DFT results

compound, symmetry, case, method, mean distance to the nearest neighbour [Å], mean distance from the Hf site to its 6 nearest neighbours [Å]
HfN, Fm-3m, on the lattice of InN, PBEsol, 2.320, 2.320